We ran r2SCAN+rVV10 on a loss peak (mostly the O-H stretch of hydrogen-bonded OH bonded to two Hf) in the infrared difference spectrum (after less before, reacting groups only, field normal to the surface, 20 cm-1 line width) of the step O-H* + MoF6 → O-MoF5* + HF on hydroxylated monoclinic HfO2(-111) with terminal and bridging OH densities of 2.3 and 2.3 nm⁻² respectively (1.3 nm² cell) (remark: such values missed their lab check in r2SCAN+rVV10; other bonds also changed, which the equation doesn't show; the product may have lower forms) and found that its harmonic wavenumber is 3113 cm⁻¹.
When a Ga vacancy near the interface of pseudomorphic Al0.25Ga0.75N on GaN(0001) (6.2 Å into the GaN from interface 1, the Ga face, (0001), of GaN against Al0.25Ga0.75N, at a site bonded to 4 N) is calculated with HSE06 hybrid DFT (remark: one site in one model; this method missed its lab check), the spacing of the (q/q−1) and (q+1/q) charge transition levels, U_eff = ε(q/q−1) − ε(q+1/q), at q = -1 is 0.43 eV and the spacing of the (q/q−1) and (q+1/q) charge transition levels, U_eff = ε(q/q−1) − ε(q+1/q), at q = -2 is 0.41 eV.
We ran ωB97M-V//r2SCAN+rVV10 with a CCSD(T) cluster correction on the etch step (*O)3Si(OH) + HF(g) + H2O(g) → (*O)2SiF(OH) + *OH + H2O(g) (HF breaking the Si-O back bond, with H2O as the proton's relay) on a-SiO2 with 4.1 OH/nm² (at a site where one Si atom starts bonded to O at 1.60, O at 1.63, O at 1.64, O at 1.64 Å, 1.45 nm² cell) (remark: not checked against measurements; one patch of a glass that a learned potential made; one site of one small amorphous model; the surface is metastable, as it has a lower form) and found that its pre-reaction coadsorption energy of both molecules, negative when bound is -1.17 eV, its reaction energy from the separated reactants to the separated products is 0.09 eV and its ΔE_rxn (separated reactants → adsorbed products, before desorption) is -0.60 eV.
When Ni (Fm-3m) (in tension along [111], other stresses relaxed) is calculated with DFT (PBEsol), the magnetic moment per 1-atom cell at 12.5% tensile strain is 0.64 Bohr magnetons.
We ran r2SCAN meta-GGA on an extra Pd atom in amorphous Cu50Zr50 (relaxed from the largest voids, mean over sites) (remark: this method missed its lab check; a learned potential made the glass; other atoms move most in some hops; single hops understate the barrier to diffusion) and found that its lowest hopping barrier (single jump) is 0.65 eV.
We ran r2SCAN+rVV10 on a freestanding Hf0.5Zr0.5O2 membrane with (101) faces and 6 cation layers, derived from the tetragonal P42/nmc polymorph (indexed on a 3.6 × 3.6 × 5.2 Å cell, Hf and Zr in alternate planes, bare, doped with 1 Ca for Hf and 1 O vacancy per 45 Å² cell, dopants in the second cation layer) (remark: not checked against measurements; the doped film is only metastable) and found that its mean change on doping in the bond vectors of cation layer 1, counted from the face near the dopants is 0.52 Å, its mean change on doping in the bond vectors of cation layer 2, counted from the face near the dopants is 0.35 Å, its mean change on doping in the bond vectors of cation layer 3, counted from the face near the dopants is 0.13 Å, its mean change on doping in the bond vectors of cation layer 4, counted from the face near the dopants is 0.05 Å, its mean change on doping in the bond vectors of cation layer 5, counted from the face near the dopants is 0.02 Å and its mean change on doping in the bond vectors of cation layer 6, counted from the face near the dopants is 0.01 Å.
When an unsupported 0.65-nm-thick nanosheet with (0001) faces, made of Os (P6_3/mmc, hexagonal) (3 atomic layers, with 7.7 N atoms/nm² adsorbed in an ordered layer on the top face, 300 K, current along [11-20], by projection on atomic spheres) is calculated with r2SCAN meta-GGA, the G_ads/G_total (ballistic, adsorbed N) is 3.8 %, the layer-resolved ballistic conductance fraction (layer 1 from the top) is 28.2 %, the layer-resolved ballistic conductance fraction (layer 2 from the top) is 24.8 % and the layer-resolved ballistic conductance fraction (layer 3 from the top) is 43.3 %.
We ran RPBE on rescaled rev-vdW-DF2 geometries on outdiffusion of nitrogen at the IrSi(011) surface with Si termination (axes b < a < c, the most weakly bound atom of an adsorbed layer of 5.1 N atoms/nm² (4 per cell), with the others left on the surface, from its most stable site up to 2.15 Å deep to that on the surface) (remark: not checked against measurements; the layer reconstructs the surface, and other reconstructions may be lower; a whole plane shifted sideways, so it may depend on the slab's size; metastable, as a structure with another adatom moved lies lower; the saddle leads to a state with another adatom moved) and found that its overall activation energy (no ZPE) is 1.39 eV.